Computed values

LDA predicts that YGaN₂ (space group R3̄m, No. 166) has a me* of 0.40 m_e. PBE predicts that mullite-type Bi₂Al₄O₉ has a me* of 0.58 m_e.